First-principles data

compound, system, method, remark, result
reaction TiCpCl3* + Si* → TiCpCl2* + SiCl* on Si/Ti-terminated C54-TiSi2(131) (axes a < b < c), -, harmonic transition-state theory on RPBE//rev-vdW-DF2, "the barrier may be too low, as DFT didn't follow the whole path", "log10 k_fwd (s⁻¹ per site, unit coverages) at 200 °C 6.0; log10 k_fwd (s⁻¹ per site, unit coverages) at 300 °C 7.1; log10 k_fwd (s⁻¹ per site, unit coverages) at 400 °C 7.8; base-10 logarithm of the per-site reverse rate constant in s⁻¹ at 300 °C and unit coverages -0.3"
the reaction Ir(CH2CHCH2)3* → Ir(CH2CHCH2)2(CH2CCH2)* + H* on Ir(211) precovered with 5.5 H per nm², 1.82 nm² cell, harmonic transition-state theory on rev-vdW-DF2, "this method missed its lab check on clean surfaces' barriers; may be too fast, as any rise to the separated fragments isn't counted", log10(k_f/s⁻¹) at 200 °C 6.2; log10(k_f/s⁻¹) at 300 °C 7.3; log10(k_f/s⁻¹) at 400 °C 8.1
dissociation of adsorbed NH3 into adsorbed NH2 and H on the Rh(211) surface precovered with 1.7 MeCp ligands per nm², cell cross-section 1.78 nm^2, harmonic transition-state theory on rev-vdW-DF2, this method missed its lab check on clean surfaces' barriers; the layer has a lower arrangement that the search missed, log10(k_f/s⁻¹) at 200 °C 3.5; log10(k_f/s⁻¹) at 300 °C 4.9; log10(k_f/s⁻¹) at 400 °C 6.0; base-10 logarithm of the per-site reverse rate constant in s⁻¹ at 300 °C and unit coverages -0.1
decomposition of CoH(PF3)4* to Co(PF3)4* + H* over silicon-terminated CoSi2(111) with preadsorbed cobalt (6.1 atoms/nm²), cell cross-section 1.49 nm^2, harmonic transition-state theory on r2SCAN+rVV10//rev-vdW-DF2, "the same calculation in rev-vdW-DF2 missed its lab check on clean surfaces' barriers; may include the slab's own magnetism; an adsorbed state may be short-lived; the barrier may be far too high, as the path may not begin at the reactant's lowest pose; the program warned about an electronic state; only an estimate, as no saddle converged; may be too fast, as any rise to the separated fragments isn't counted", log10(k_f/s⁻¹) at 200 °C 9.7; log10(k_f/s⁻¹) at 300 °C 10.0; log10(k_f/s⁻¹) at 400 °C 10.1
dissociation of adsorbed Mo((CH3)3CN)2Cl2 into Mo((CH3)3CN)Cl2* plus (CH3)3CN* on molybdenum ((110) facet) preloaded with 11.4 H per square nanometre, cell cross-section 1.75 nm^2, harmonic transition-state theory on rev-vdW-DF2, "this method missed its lab check on clean surfaces' barriers; may be too fast, as any rise to the separated fragments isn't counted", "log10(k_f/s⁻¹) at 200 °C 5.6; log10(k_f/s⁻¹) at 300 °C 6.7; log10(k_f/s⁻¹) at 400 °C 7.4; log10 of the reactive sticking coefficient at 300 °C, neglecting site blocking by the layer 0.0"
Al(CH3)2ClI* → Al(CH3)2I* + Cl* step on Al-terminated D0₂₃-ZrAl3(110), -, harmonic transition-state theory on optB88-vdW//rev-vdW-DF2, the same calculation in rev-vdW-DF2 missed its lab check on barriers, log10(k_f/s⁻¹) at 200 °C 6.4; log10(k_f/s⁻¹) at 300 °C 7.6; log10(k_f/s⁻¹) at 400 °C 8.4; base-10 logarithm of the per-site reverse rate constant in s⁻¹ at 300 °C and unit coverages 6.8
*MoO2Br → *MoOBr + *O on Mo5Si3(110) (Si-terminated), -, harmonic transition-state theory on optB88-vdW//rev-vdW-DF2, "the same calculation in rev-vdW-DF2 missed its lab check on barriers; the barrier may be far too high, as the top wasn't joined to the reactant; no saddle, as the path falls straight to the products", log10(k_f/s⁻¹) at 200 °C 9.0; log10(k_f/s⁻¹) at 300 °C 9.8; log10(k_f/s⁻¹) at 400 °C 10.3; base-10 logarithm of the per-site reverse rate constant in s⁻¹ at 300 °C and unit coverages 6.2
the reaction Cu(P(CH3)3)(acac)* → Cu(acac)* + P(CH3)3* on Al/Cu-terminated θ-CuAl2(101), acac: acetylacetonate, harmonic transition-state theory on RPBE//rev-vdW-DF2, -, log10(k_f/s⁻¹) at 200 °C 9.2; log10(k_f/s⁻¹) at 300 °C 9.8; log10(k_f/s⁻¹) at 400 °C 10.3; base-10 logarithm of the per-site reverse rate constant in s⁻¹ at 300 °C and unit coverages 3.9; log10 of the reactive uptake coefficient per gas-surface collision at T = 300 °C -1.7
Al(CH3)3* → Al(CH3)2* + CH3* on the Al/Ni-terminated NiAl(110) surface with 1.2 iPr-dad nm⁻² preadsorbed, "1.64 nm² cell, iPr-dad: 1,4-diisopropyl-1,4-diazabutadiene", harmonic transition-state theory on optB88-vdW//rev-vdW-DF2, the same calculation in rev-vdW-DF2 missed its lab check on clean surfaces' barriers, "log10(k_f/s⁻¹) at 200 °C 9.5; log10(k_f/s⁻¹) at 300 °C 10.0; log10(k_f/s⁻¹) at 400 °C 10.4; base-10 logarithm of the per-site reverse rate constant in s⁻¹ at 300 °C and unit coverages 10.5; log10 of the reactive sticking coefficient at 300 °C, neglecting site blocking by the layer 0.0"
decomposition of Si2H6* to SiH3SiH2* + H* over silicon-terminated TaSi2(10-12) with preadsorbed fluorine (15.7 atoms/nm²), cell cross-section 1.53 nm^2, harmonic transition-state theory on optB88-vdW//rev-vdW-DF2, the same calculation in rev-vdW-DF2 missed its lab check on clean surfaces' barriers; the surface itself rearranges; the layer rearranges into a lower form than its reference; it may split as it lands; the layer has a lower arrangement that the search missed; counts from the reactant's rearranged layer; the search may have missed a lower arrangement of the layer; may include a further rebuilding of the surface, log10(k_f/s⁻¹) at 200 °C 4.0; log10(k_f/s⁻¹) at 300 °C 5.5; log10(k_f/s⁻¹) at 400 °C 6.6
"step IrCl(CO)3* → Ir(CO)3* + Cl* on Cl-precovered IrAl(110) (Al/Ir termination, 5.9 Cl nm⁻²)", cell cross-section 1.02 nm^2, harmonic transition-state theory on rev-vdW-DF2, "this method missed its lab check on clean surfaces' barriers; the layer rearranges into a higher form than its reference, and a lower one may exist; an adsorbed state may be short-lived; the barrier may be far too high, as the top wasn't joined to the reactant; no saddle, as the path falls straight to the products; may be too fast, as any rise to the separated fragments isn't counted", log10(k_f/s⁻¹) at 200 °C 7.0; log10(k_f/s⁻¹) at 300 °C 8.1; log10(k_f/s⁻¹) at 400 °C 8.9
Hf(HBr)NBr3* → HfNBr3* + HBr* on Hf/N-terminated HfN(100), -, harmonic transition-state theory on r2SCAN+rVV10//rev-vdW-DF2, "the same calculation in rev-vdW-DF2 missed its lab check on barriers; freeing the products takes more than this barrier; only an estimate, as no saddle converged; a reactant or product has no intact minimum", log10(k_f/s⁻¹) at 200 °C 8.9; log10(k_f/s⁻¹) at 300 °C 9.4; log10(k_f/s⁻¹) at 400 °C 9.8
dissociation of adsorbed CH3CH(CH3)OH into adsorbed CH3CH(CH2)OH and H on Cl-precovered Ru(0001) (5.9 Cl atoms per nm²), cell cross-section 1.02 nm^2, harmonic transition-state theory on RPBE//rev-vdW-DF2, "may be too fast, as any rise to the separated fragments isn't counted", log10(k_f/s⁻¹) at 200 °C 2.1; log10(k_f/s⁻¹) at 300 °C 3.8; log10(k_f/s⁻¹) at 400 °C 5.0
reaction Ru(Me-amd)(CO)* → Ru(CO)* + Me-amd* on Al/Ru-terminated RuAl(110), "Me-amd: N,N'-dimethylacetamidinate", harmonic transition-state theory on r2SCAN+rVV10//rev-vdW-DF2, the same calculation in rev-vdW-DF2 missed its lab check on barriers; the slab's lower magnetic state isn't used, log10(k_f/s⁻¹) at 200 °C 5.4; log10(k_f/s⁻¹) at 300 °C 6.7; log10(k_f/s⁻¹) at 400 °C 7.6; base-10 logarithm of the per-site reverse rate constant in s⁻¹ at 300 °C and unit coverages 11.0
reaction Ti(N(CH3)2)2Cl2* → Ti(CH3NCH2)(N(CH3)2)Cl2* + H* on Al-terminated γ-TiAl(110) precovered with 3.7 N(CH3)2 per nm², cell cross-section 1.37 nm^2, harmonic transition-state theory on optB88-vdW//rev-vdW-DF2, "the same calculation in rev-vdW-DF2 missed its lab check on clean surfaces' barriers; the program warned about an electronic state; no saddle was found on the path; may be too fast, as any rise to the separated fragments isn't counted", "log10(k_f/s⁻¹) at 200 °C -1.9; log10(k_f/s⁻¹) at 300 °C 0.9; log10(k_f/s⁻¹) at 400 °C 2.9; log10 of the reactive sticking coefficient at 300 °C, neglecting site blocking by the layer -10.0"
reaction MoI* → Mo* + I* on Mo/Si-terminated tetragonal MoSi2(110), -, harmonic transition-state theory on optB88-vdW//rev-vdW-DF2, the same calculation in rev-vdW-DF2 missed its lab check on barriers, log10(k_f/s⁻¹) at 200 °C 5.4; log10(k_f/s⁻¹) at 300 °C 6.7; log10(k_f/s⁻¹) at 400 °C 7.6; base-10 logarithm of the per-site reverse rate constant in s⁻¹ at 300 °C and unit coverages 11.4
reaction SiH3CH3* → CH3* + SiH3* on Ni/Si-terminated NiSi(111) precovered with 1.9 (EtCp) per nm², cell cross-section 1.54 nm^2, harmonic transition-state theory on optB88-vdW//rev-vdW-DF2, "the same calculation in rev-vdW-DF2 missed its lab check on clean surfaces' barriers; only an estimate, as no saddle converged", "log10(k_f/s⁻¹) at 200 °C 1.3; log10(k_f/s⁻¹) at 300 °C 3.1; log10(k_f/s⁻¹) at 400 °C 4.3; base-10 logarithm of the per-site reverse rate constant in s⁻¹ at 300 °C and unit coverages -8.1; log10 of the reactive sticking coefficient at 300 °C, neglecting site blocking by the layer -10.1"
Ti(CH3)2(ads) → Ti(CH2)(CH3)(ads) + H(ads) on Ti5Si3(0001) with mixed Si/Ti termination, -, harmonic transition-state theory on RPBE//rev-vdW-DF2, the program warned about an electronic state, log10(k_f/s⁻¹) at 200 °C 5.8; log10(k_f/s⁻¹) at 300 °C 7.1; log10(k_f/s⁻¹) at 400 °C 8.0; base-10 logarithm of the per-site reverse rate constant in s⁻¹ at 300 °C and unit coverages 0.7
the reaction ScCp2Cl* → ScCp2* + Cl* on Al/Sc-terminated Al3Sc(111) precovered with 3.4 CH3CH(CH2)CH3 per nm², 2.03 nm² cell, harmonic transition-state theory on rev-vdW-DF2, "this method missed its lab check on clean surfaces' barriers; the barrier may be too high, as the path starts above the reactants' lowest state; may be too fast, as any rise to the separated fragments isn't counted", "log10(k_f/s⁻¹) at 200 °C -5.1; log10(k_f/s⁻¹) at 300 °C -2.3; log10(k_f/s⁻¹) at 400 °C -0.3; log10 of the reactive sticking coefficient at 300 °C, neglecting site blocking by the layer -15.7"
the reaction HI* + O* → OH* + I* on Si-terminated HfSi(210) (axes b < c < a), -, harmonic transition-state theory on RPBE//rev-vdW-DF2, -, "log10 k_fwd (s⁻¹ per site, unit coverages) at 200 °C 9.2; log10 k_fwd (s⁻¹ per site, unit coverages) at 300 °C 9.9; log10 k_fwd (s⁻¹ per site, unit coverages) at 400 °C 10.3; base-10 logarithm of the per-site reverse rate constant in s⁻¹ at 300 °C and unit coverages 2.4"
F loss from SiF4* to give SiF3* and F* on the Si-terminated (110) facet of Mo3Si already carrying 14.8 Si adatoms per nm², cell cross-section 1.35 nm^2, harmonic transition-state theory on r2SCAN+rVV10//rev-vdW-DF2, the same calculation in rev-vdW-DF2 missed its lab check on clean surfaces' barriers; the layer has a lower arrangement that the search missed, log10(k_f/s⁻¹) at 200 °C -1.7; log10(k_f/s⁻¹) at 300 °C 0.6; log10(k_f/s⁻¹) at 400 °C 2.3; log10 of the reactive uptake coefficient per gas-surface collision at T = 300 °C -11.9
surface reaction Ni(cyclo[CCHCHCHCH])_ads → Ni_ads + cyclo[CCHCHCHCH]_ads on Ni(111), -, harmonic transition-state theory on optB88-vdW//rev-vdW-DF2, "the same calculation in rev-vdW-DF2 missed its lab check on barriers; an adsorbate's ring lies on the surface, and has nearly left its metal; the saddle has no imaginary mode on a rigid slab", log10(k_f/s⁻¹) at 200 °C 4.4; log10(k_f/s⁻¹) at 300 °C 5.9; log10(k_f/s⁻¹) at 400 °C 6.9
Ta(NH2)F5(ads) → Ta(NH2)F4(ads) + F(ads) on ε-TaN(10-11) (N termination), -, harmonic transition-state theory on rev-vdW-DF2, this method missed its lab check on barriers; a bond is so stretched that an adsorbate may be little more than its pieces, log10(k_f/s⁻¹) at 200 °C 12.1; log10(k_f/s⁻¹) at 300 °C 12.3; log10(k_f/s⁻¹) at 400 °C 12.4
the reaction CH3C(CH3)N* → CH3CCH3* + N* on Al-terminated Ni2Al3(10-11), -, harmonic transition-state theory on rev-vdW-DF2, this method missed its lab check on barriers, log10(k_f/s⁻¹) at 200 °C 5.6; log10(k_f/s⁻¹) at 300 °C 7.1; log10(k_f/s⁻¹) at 400 °C 8.1; base-10 logarithm of the per-site reverse rate constant in s⁻¹ at 300 °C and unit coverages -0.7